First-principles data

Sc3VP4 in P3m1
functional: DFT-HSE06
remark: without LO-TO splitting
ω_max(Γ): 384 cm⁻¹

Ba3Lu2O7 in I4/mmm, at 12 GPa
functional: DFT-PBEsol
remark: without LO-TO splitting
ω_max(Γ): 642 cm⁻¹